Calculated properties

[LAK + Landauer transport] Al at the Σ5 (210)[001] symmetric tilt grain boundary in bcc Mo, dopant on Mo site, 1.13 dopant atoms/nm² (remark: the same calculation in r2SCAN missed its lab check on pure metals' clean boundaries; may not be converged): excess specific resistance relative to the clean boundary = 0.036 fΩ m², resistance–area product (RA) = 1.03 fΩ m², mean electron reflectivity = 54.5 %, Landauer conductance per unit area = 0.5306 ×10¹⁵ S/m²